Calculated properties

At the DFT (PBEsol) level, monoclinic La4AgAuPb4 in Cm shows a theoretical electronic band gap of 0.00 eV. At the DFT (PBEsol) level, wolframite-type FeWO4 (biaxially strained by +0.75% in the (001) plane) shows a theoretical electronic band gap of 0.00 eV. According to DFT (r2SCAN), monoclinic PdPt5 in C2/m (at a pressure of 5 GPa) has a theoretical electronic band gap of 0.00 eV. According to evGW0@r²SCAN, a 2D sheet of MgCl2 (remark: doubtful) has a theoretical electronic band gap of 10.30 eV. According to HISS, trigonal VWS3Se in P3m1 (at a pressure of 2 GPa) has a theoretical electronic band gap of 0.00 eV. At the GW (G0W0 from HSE06) level, Sr2Bi2O7 in C2/m shows a theoretical electronic band gap of 3.58 eV. According to HISS, Mn4Pd8MgInBi2 in C2/m has a theoretical electronic band gap of 0.00 eV. At the hybrid DFT (HSE06) level, cubic CdCoAl4O8 in F-43m shows a theoretical electronic band gap of 4.48 eV. According to SOGGA, C22H10Cl4N2 in P-1 (at 1 GPa) has a theoretical electronic band gap of 1.35 eV. According to HSEsol, hexagonal Mg4IrPtAl2 in P-6m2 (biaxially strained by -2% in the (0001) plane) has a theoretical electronic band gap of 0.00 eV. According to HSE06+D3, C14H8Se2 in Pbca (at 2 GPa) has a theoretical electronic band gap of 3.11 eV. At the HISS level, TiNb15 in Pm-3m (+2.4% biaxial strain in the (110) plane) shows a theoretical electronic band gap of 0.00 eV. According to MS0, monoclinic ordered BaN3I0.5Br0.5 in Pm has a theoretical electronic band gap of 4.07 eV. According to WC, cubic Co3Ga in Pm-3m (biaxially strained by -2% in the (001) plane) has a theoretical electronic band gap of 0.00 eV. According to HISS, orthorhombic CaPdAu in Imma has a theoretical electronic band gap of 0.00 eV. According to SCAN, tetragonal Sn2ZrPbO6 in P4mm (at a pressure of 5 GPa) has a theoretical electronic band gap of 2.08 eV. According to HSE12s, monoclinic Au4Ag2Cd3 in C2/m has a theoretical electronic band gap of 0.00 eV. According to hybrid DFT (HSE06), tetragonal ZrPt5Co2 in I4/mmm (FM) has a theoretical electronic band gap of 0.00 eV. At the hybrid DFT (HSE06) level, rhombohedral MnCu2TeO6 in R3 shows a theoretical electronic band gap of 0.00 eV. According to DD-PBE0, chalcopyrite-type CuPN2 has a theoretical electronic band gap of 3.19 eV. At the DFT (PBEsol) level, Yb3InC in Pm-3m (-1.5% uniaxial strain along [111]) (remark: 4f levels left out) shows a theoretical electronic band gap of 0.00 eV. According to hybrid DFT (HSE06), tetragonal Li5CoSeO2 in P4/mmm has a theoretical electronic band gap of 1.78 eV. According to DFT (r2SCAN), monoclinic Sr2AgCd in P21/m has a theoretical electronic band gap of 0.00 eV. At the HSEsol level, Ti8Si2C3N in Cm (+4.5% shear strain between [001] and [010]) shows a theoretical electronic band gap of 0.00 eV. At the DFT (LDA) level, trigonal SnBi4S7 in P-3m1 shows a theoretical electronic band gap of 0.51 eV. According to DFT (PBEsol), Ge3Si in Imm2 (remark: doubtful: the gap is so narrow that the bands may be crossed or inverted) has a theoretical electronic band gap of 0.05 eV. According to LAK, Mg3Pd4Pb2 in P-3m1 has a theoretical electronic band gap of 0.00 eV. At the LC-ωPBE level, monoclinic ordered BiTa0.5Nb0.5O4 in P2/c shows a theoretical electronic band gap of 8.99 eV. According to HSE06+D3, monoclinic ordered Ta0.5Nb0.5I3Br in C2 (+1.5% strain along [010], no Poisson relaxation) has a theoretical electronic band gap of 1.11 eV. At the hybrid DFT (HSE06) level, BiAs3Se6 in P21/m (+0.75% biaxial strain in the (001) plane) shows a theoretical electronic band gap of 0.97 eV. At the hybrid DFT (HSE06) level, hexagonal GeSe in P63mc shows a theoretical electronic band gap of 1.14 eV. In experiments on GeSe (orthorhombic, Pnma), the band gap is 1.1 eV (indirect). At the DFT (r2SCAN) level, orthorhombic Sc2AsSe in Pmmn shows a theoretical electronic band gap of 0.00 eV.